r²SCAN+rVV10, harmonic gives orthorhombic La5Sb4Te in Immm, #71 a single-axis r.m.s. atomic displacement √⟨u²⟩ of Te at T = 298 K (r2SCAN with van der Waals correction) of 0.0929 Å.

r²SCAN+rVV10, harmonic gives sulvanite-type Cu3VTe4 a single-axis r.m.s. atomic displacement √⟨u²⟩ of Te at T = 298 K (r2SCAN with van der Waals correction) of 0.1044 Å.

r²SCAN+rVV10, harmonic predicts that rhombohedral Li3Tb5Te8 in R-3m, #166 has a single-axis r.m.s. atomic displacement √⟨u²⟩ of Te at T = 298 K (r2SCAN with van der Waals correction) of 0.1 Å.

r²SCAN+rVV10, harmonic gives chalcopyrite AgGaTe2 a single-axis r.m.s. atomic displacement √⟨u²⟩ of Te at T = 298 K (r2SCAN with van der Waals correction) of 0.1249 Å.

r²SCAN+rVV10, harmonic gives tetragonal LiCuGa2Te4 in I-4, #82 a single-axis r.m.s. atomic displacement √⟨u²⟩ of Te at T = 298 K (r2SCAN with van der Waals correction) of 0.1129 Å.

r²SCAN+rVV10, harmonic predicts that cubic PbPtTe in P213, #198 has a single-axis r.m.s. atomic displacement √⟨u²⟩ of Te at T = 298 K (r2SCAN with van der Waals correction) of 0.0765 Å.

r²SCAN+rVV10, harmonic gives tetragonal AgIn3Sb2Te2 in P-4m2, #115 a single-axis r.m.s. atomic displacement √⟨u²⟩ of Te at T = 298 K (r2SCAN with van der Waals correction) of 0.1341 Å.

r²SCAN+rVV10, harmonic gives orthorhombic K2ZnTe2 in Ibam, #72 a single-axis r.m.s. atomic displacement √⟨u²⟩ of Te at T = 298 K (r2SCAN with van der Waals correction) of 0.1406 Å.

r²SCAN+rVV10, harmonic gives rhombohedral PtIrTe3 in R-3m, #166 a single-axis r.m.s. atomic displacement √⟨u²⟩ of Te at T = 298 K (r2SCAN with van der Waals correction) of 0.0789 Å.

r²SCAN+rVV10, harmonic gives PtTe5 in P2/m a single-axis r.m.s. atomic displacement √⟨u²⟩ of Te at T = 298 K (r2SCAN with van der Waals correction) of 0.1108 Å.

r²SCAN+rVV10, harmonic gives chalcopyrite CuGaTe2 a single-axis r.m.s. atomic displacement √⟨u²⟩ of Te at T = 298 K (r2SCAN with van der Waals correction) of 0.1001 Å.

r²SCAN+rVV10, harmonic predicts that tetragonal Tb5ZnTe4 in I4/m, #87 has a single-axis r.m.s. atomic displacement √⟨u²⟩ of Te at T = 298 K (r2SCAN with van der Waals correction) of 0.0894 Å.